Within r2SCAN+U+rVV10, B2 Co9 O50 Si16 Ti3 in P-1 is found to have an exfoliation energy per unit area of 16.3 meV/Å².
CsNaLiCuTe2 in P-4m2 was studied in HSE06+D3, where its net magnetic moment μ equals 0.0 μ_B/atom.
Within r²SCAN, the (211) surface plane of B2 Ta1 W1 in C2/m is found to have an adsorption energy of the undissociated N2 molecule with the r²SCAN meta-GGA of -0.77 eV.
Na2La14Ge7Te8 in R-3m was studied in r²SCAN, where its volumetric mass density equals 5.75 g/cm^3, its E_compound − E_competing phases equals 17 meV per atom, its cohesive energy of the solid equals 4.75 eV atom⁻¹ and its electronic density of states at the Fermi level N(EF) equals 0.05 per eV per atom.
Within r²SCAN, Al4 Ba1 O7 in Pmn21 is found to have a modulus of rigidity of 40 GPa and a Young modulus of 93 GPa.
Dy5Lu3Ir2Al2 in F-43m was studied in r²SCAN, where its modulus of rigidity equals 34 GPa and its Young modulus equals 88 GPa.
Within r²SCAN, Ga1 Sr3 Te4 in R-3m is found to have a cell volume per atom of 38 A^3/atom.
Within r2SCAN+U, NiVO4 in Cmcm is found to have a cell volume per atom of 11 A^3/atom.